According to r2SCAN+D3(BJ), Se6 Sn1 Ta1 Zr1 (No. 156) has a formation energy from the elements of -0.94 eV per atom.
At the PBE level, Cu1 Ni1 Rh4 S8 (No. 216) shows a calculated energy gap of 0.00 eV.
At the PBEsol level, ordered Ta<sub>0.5</sub>Nb<sub>0.5</sub>C (No. 164) (on the lattice of TaMoC2) shows a frequency of the lowest Γ-point optical mode (negative values denote imaginary frequencies) of -63.09 cm⁻¹.
Experiment gives GaN (P63mc) a band gap of 3.42 eV (direct). At the HSE06+D3(BJ) level, wurtzite GaN (P63mc) shows a calculated energy gap of 2.97 eV.
According to r2SCAN, Ag2MnI6O18 (P3) has a total magnetic moment per atom of 0.11 Bohr magnetons per atom.
At the r2SCAN level, Ba1 O6 Sr1 Zr2 (No. 123) (remark: doubtful: it includes the strain energy of another functional's geometry) shows an energy per atom referenced to the Amm2 structure of -0.14 meV/atom.
According to rev-vdW-DF2, Nb2W2Se5Te3 (P3m1) (+0.5% biaxial strain in the (0001) plane) has an a-axis length of 3.479 Å, a unit-cell edge length c of 26.53 Å, a theoretical density of 7.948 g/cm³, a mean nearest-neighbour distance of 2.630 Å, a shortest W nearest-neighbour distance of 2.567 Å and a distance from W to its farthest first-shell neighbor of 2.741 Å.
At the r2SCAN+D3(BJ) level, 1T-platinum disulfide shows a frequency of the lowest Γ-point optical mode (negative values denote imaginary frequencies) of 306.6 cm⁻¹.
According to PBE, InGaPAs (Pmm2) (+2.4% uniaxial strain along [010]) has an average volume per atom of 25.3 Å³ per atom.
At the PBE level, B1 Fe1 Ni1 (No. 8) shows an average volume per atom of 9.0 Å³ per atom.
According to PBEsol, lanthanum hexaboride (LaB<sub>6</sub>) (No. 221) (at 2 GPa) has a DOS near E<sub>F</sub> (about ±0.2 eV) of 0.126 states/eV per atom.
According to PBEsol, Zn3PBi (Pmm2) has an average volume per atom of 21.6 Å³ per atom.